Simulation summary

## dissociation of adsorbed NO into adsorbed N and O on Rh(111)
r2SCAN+rVV10//rev-vdW-DF2 results
remark: the same calculation in rev-vdW-DF2 missed its lab check; the slab's lower magnetic state isn't used
energy barrier for the surface reaction from the adsorbed initial state: 1.53 eV

## dissociation of adsorbed CH3N(CH)CH2 into adsorbed CH3N(C)CH2 and H on Mo(110)
r2SCAN+rVV10//rev-vdW-DF2 results
remark: the same calculation in rev-vdW-DF2 missed its lab check
energy barrier for the surface reaction from the adsorbed initial state: 0.56 eV